Computed values

Crystal & Symmetry & Case & Method & ΔE vs. competing-phase mixture (PBEsol) [meV atom⁻¹] \\
\hline
Ge1 Mg1 Zr1 & Pnma & compare: mixture & PBEsol against the same mixture & 70 \\
Hg1 Ni1 & Pm$\bar{3}$m & compare: mixture & PBEsol against the same mixture & 140 \\
H1 Na1 Pd3 & Pm$\bar{3}$m & compare: mixture & PBEsol against the same mixture & 48 \\
B2 C2 Ti3 & R$\bar{3}$m & compare: mixture & PBEsol against the same mixture & 5 \\
Ag2 Li1 Pd2 & R$\bar{3}$m & compare: mixture & PBEsol against the same mixture & 38 \\
Ge1 I1 Y1 & P$\bar{3}$m1 & compare: mixture & PBEsol against the same mixture & 29 \\
Cu1 K3 Mo2 O8 & C2/c & compare: mixture & PBEsol against the same mixture & 58 \\
half-Heusler TiPdSb & - & compare: mixture & PBEsol against the same mixture & 97 \\